RuCl$_{2}$* → RuCl* + Cl* on Ru/Si-terminated RuSi(110) (CsCl-type) with 14.4 Si per nm² already adsorbed, A = 0.97 nm² by harmonic transition-state theory on r2SCAN+rVV10//rev-vdW-DF2 (remark: the same calculation in rev-vdW-DF2 missed its lab check on clean surfaces' barriers; an adsorbed state may be short-lived; the surface itself rearranges; the saddle has no imaginary mode on a rigid slab; a lower path, on which other bonds change too, may exist) => base-10 logarithm of the per-site reverse rate constant in s⁻¹ at 300 °C and unit coverages 1.5
the reaction Co(CO)2(NO)* → Co(CO)(NO)* + CO* on Al/Co-terminated CoAl(110) by harmonic transition-state theory on RPBE//rev-vdW-DF2 (remark: a ligand is bound by another atom than usual) => base-10 logarithm of the per-site reverse rate constant in s⁻¹ at 300 °C and unit coverages 8.4
Al–CH$_{3}$CH(CH$_{2}$)CH$_{3}$ bond scission in adsorbed Al(CH$_{3}$CH(CH$_{2}$)CH$_{3}$)2(EtCp) giving Al(CH$_{3}$CH(CH$_{2}$)CH$_{3}$)(EtCp)* + CH$_{3}$CH(CH$_{2}$)CH$_{3}$* on NiAl(100) with Al termination by harmonic transition-state theory on RPBE//rev-vdW-DF2 (remark: an adsorbate's ring lies on the surface, and has nearly left its metal; no saddle was found on the path) => base-10 logarithm of the per-site reverse rate constant in s⁻¹ at 300 °C and unit coverages 4.5
reaction Si$_{3}$H$_{8}$* + Br* → SiH$_{3}$SiH$_{2}$SiH$_{2}$* + HBr* on Mo/Si-terminated tetragonal MoSi$_{2}$(110) by harmonic transition-state theory on rev-vdW-DF2 (remark: this method missed its lab check on barriers; a bond is so stretched that an adsorbate may be little more than its pieces) => base-10 logarithm of the per-site reverse rate constant in s⁻¹ at 300 °C and unit coverages 12.2
reaction Ir(MeCp)(cod)* + O* → Ir(cyclo[C(CH2)CHCHCHCH])(cod)* + OH* on Ir(111), cod: 1,5-cyclooctadiene by harmonic transition-state theory on RPBE//rev-vdW-DF2 (remark: an adsorbate's ring lies on the surface, and has nearly left its metal) => base-10 logarithm of the per-site reverse rate constant in s⁻¹ at 300 °C and unit coverages -8.2
elementary step O$_{3}$* ⟶ O$_{2}$* + O* on a Rh(111) surface precovered with hexafluoroacetylacetonate at 1.3 nm⁻², 1.57 nm² cell, hfac: hexafluoroacetylacetonate by harmonic transition-state theory on optB88-vdW//rev-vdW-DF2 (remark: the same calculation in rev-vdW-DF2 missed its lab check on clean surfaces' barriers; no saddle, as the path falls straight to the products; may be too fast, as any rise to the separated fragments isn't counted; a reactant or product has no intact minimum) => base-10 logarithm of the per-site reverse rate constant in s⁻¹ at 300 °C and unit coverages -7.7
the reaction SiH2I2* → SiHI2* + H* on Si-terminated NbSi2(10-12) precovered with 7.8 CH3O per nm², 1.53 nm² cell by harmonic transition-state theory on r2SCAN+rVV10//rev-vdW-DF2 (remark: the same calculation in rev-vdW-DF2 missed its lab check on clean surfaces' barriers; the surface itself rearranges; includes a transfer of charge that depends on the cell, and is probably overstated; the barrier may be too high, as the path starts above the reactants' lowest state; the layer rearranges into a higher form than its reference, and a lower one may exist; the barrier may be too low, as DFT didn't follow the whole path) => base-10 logarithm of the per-site reverse rate constant in s⁻¹ at 300 °C and unit coverages 3.6
the reaction TaCp(CO)3* → TaCp(CO)2* + CO* on N-terminated ε-TaN(10-11) by harmonic transition-state theory on r2SCAN+rVV10//rev-vdW-DF2 (remark: the same calculation in rev-vdW-DF2 missed its lab check on barriers; a pose with a barely broken bond is lower; the saddle has no imaginary mode on a rigid slab; an earlier saddle may be higher) => base-10 logarithm of the per-site reverse rate constant in s⁻¹ at 300 °C and unit coverages 7.2
adsorbed SiH$_{4}$ reacting with adsorbed I to give adsorbed SiH$_{3}$ plus adsorbed HI on the Si-terminated (10$\bar{1}$2) surface of TaSi$_{2}$ precovered with 6.5 I per nm², A = 1.53 nm² by harmonic transition-state theory on RPBE//rev-vdW-DF2 (remark: the surface itself rearranges; an adsorbed state may be short-lived; the layer rearranges into a higher form than its reference, and a lower one may exist; the barrier may be far too high, as the path may not begin at the reactant's lowest pose; the search may have missed a lower arrangement of the layer) => base-10 logarithm of the per-site reverse rate constant in s⁻¹ at 300 °C and unit coverages 0.8
reaction CO2* → CO* + O* on Ni-terminated δ-Ni2Si(100) (axes b < a < c) precovered with 5.7 CO per nm², A = 1.05 nm² by harmonic transition-state theory on RPBE//rev-vdW-DF2 (remark: the layer rearranges into a higher form than its reference, and a lower one may exist) => base-10 logarithm of the per-site reverse rate constant in s⁻¹ at 300 °C and unit coverages 0.9, base-10 logarithm of the reaction probability per incident gas molecule at 300 °C, if not blocked by the layer -13.2
the reaction CH3OH* → CH3O* + H* on Ru(10-15) precovered with 1.8 PhEt per nm², 1.69 nm² cell, PhEt: ethylbenzene by harmonic transition-state theory on RPBE//rev-vdW-DF2 => base-10 logarithm of the per-site reverse rate constant in s⁻¹ at 300 °C and unit coverages 3.6
reaction Pt(CH3)3(Cp)* → Pt(cyclo[CCHCHCHCH])(CH3)3* + H* on Pt(111) by harmonic transition-state theory on rev-vdW-DF2 (remark: this method missed its lab check on barriers; an adsorbate's ring lies on the surface, and has nearly left its metal; a pose with a barely broken bond is lower; the barrier may be too low, as DFT didn't follow the whole path) => base-10 logarithm of the per-site reverse rate constant in s⁻¹ at 300 °C and unit coverages -5.4
decomposition of SiHCl$_{3}$* to SiHCl$_{2}$* + Cl* over Ni/Si-terminated NiSi(111) in the presence of coadsorbed CO (8.6 nm⁻²), A = 1.16 nm² by harmonic transition-state theory on rev-vdW-DF2 (remark: this method missed its lab check on clean surfaces' barriers; the surface itself rearranges; the layer rearranges into a higher form than its reference, and a lower one may exist; the barrier may be too high, as the path starts above the reactants' lowest state; further bonds break past the saddle) => base-10 logarithm of the per-site reverse rate constant in s⁻¹ at 300 °C and unit coverages -7.5
MoO(OH)I$_{2}$(ads) → MoO$_{2}$I$_{2}$(ads) + H(ads) on the Mo(111) surface by harmonic transition-state theory on RPBE//rev-vdW-DF2 (remark: a bond is so stretched that an adsorbate may be little more than its pieces) => base-10 logarithm of the per-site reverse rate constant in s⁻¹ at 300 °C and unit coverages -3.6
elementary step *SiBrN(CH$_{3}$)$_{2}$ → *SiN(CH$_{3}$)$_{2}$ + *Br on the Si/Ti-terminated (131) facet of TiSi$_{2}$ (C54 structure, a < b < c) by harmonic transition-state theory on optB88-vdW//rev-vdW-DF2 (remark: the same calculation in rev-vdW-DF2 missed its lab check on barriers; an earlier saddle may be higher) => base-10 logarithm of the per-site reverse rate constant in s⁻¹ at 300 °C and unit coverages 1.0
decomposition of SiCl$_{2}$* to SiCl* + Cl* over silicon-terminated CoSi$_{2}$(111) with preadsorbed oxygen (10.8 atoms/nm²), A = 1.12 nm² by harmonic transition-state theory on RPBE//rev-vdW-DF2 (remark: the surface itself rearranges; the layer rearranges into a lower form than its reference; an adsorbed state may be short-lived; the layer has a lower arrangement that the search missed; may include a further rebuilding of the surface; only an estimate, as no saddle converged; may be too fast, as any rise to the separated fragments isn't counted) => base-10 logarithm of the per-site reverse rate constant in s⁻¹ at 300 °C and unit coverages 1.2
reaction CuI* + Al* → AlI* + Cu* on Al-terminated θ-CuAl2(001) precovered with 15.7 Al per nm², A = 1.46 nm² by harmonic transition-state theory on r2SCAN+rVV10//rev-vdW-DF2 (remark: the same calculation in rev-vdW-DF2 missed its lab check on clean surfaces' barriers; the surface itself rearranges; an adsorbed state may be short-lived; the barrier may be too low, as DFT didn't follow the whole path; DFT didn't follow the whole path) => base-10 logarithm of the per-site reverse rate constant in s⁻¹ at 300 °C and unit coverages 7.2
decomposition of SiH$_{2}$Cl$_{2}$* to SiHCl$_{2}$* + H* over silicon-terminated NiSi$_{2}$(111) with preadsorbed nickel (15.6 atoms/nm²), A = 1.15 nm² by harmonic transition-state theory on r2SCAN+rVV10//rev-vdW-DF2 (remark: the same calculation in rev-vdW-DF2 missed its lab check on clean surfaces' barriers) => base-10 logarithm of the per-site reverse rate constant in s⁻¹ at 300 °C and unit coverages 11.6, log10 of the reaction probability per incident gas molecule at 300 °C 0.0
transfer of one iodine atom from adsorbed Mo(NH$_{3}$)I$_{4}$ to the Mo/N-terminated β-Mo$_{2}$N(001) surface to leave adsorbed Mo(NH$_{3}$)I$_{3}$ by harmonic transition-state theory on optB88-vdW//rev-vdW-DF2 (remark: the same calculation in rev-vdW-DF2 missed its lab check on barriers; close to its periodic image, so may depend on the cell's size; no saddle, as the path falls straight to the products; a reactant or product has no intact minimum; further bonds break past the saddle) => base-10 logarithm of the per-site reverse rate constant in s⁻¹ at 300 °C and unit coverages 11.9
the reaction RuH(PF3)* → RuH* + PF3* on Al/Ru-terminated RuAl(110) by harmonic transition-state theory on RPBE//rev-vdW-DF2 (remark: the saddle has no imaginary mode on a rigid slab) => base-10 logarithm of the per-site reverse rate constant in s⁻¹ at 300 °C and unit coverages 11.7
reaction Co(CH3CH(CH2)NC(CH3)NCH(CH3)CH3)(iPr-amd)* → Co(iPr-amd)* + CH3CH(CH2)NC(CH3)NCH(CH3)CH3* on Co(0001), iPr-amd: N,N'-diisopropylacetamidinate by harmonic transition-state theory on r2SCAN+rVV10//rev-vdW-DF2 (remark: the same calculation in rev-vdW-DF2 missed its lab check on barriers; the barrier may be far too high, as the path may not begin at the reactant's lowest pose) => base-10 logarithm of the per-site reverse rate constant in s⁻¹ at 300 °C and unit coverages 5.9